First-principles data

We ran Kwant, on bands from HSE06 with spin-orbit coupling on orthorhombic KMg2BiSe (Cmcm) and found that its peak forward tunnelling current is 1.4 log₁₀ of A/cm², its tunnelling resistance at zero bias is -3.2 log₁₀ of Ω cm² and its tunnelling current at a reverse bias of 0.3 V is 3.8 log₁₀ of A/cm².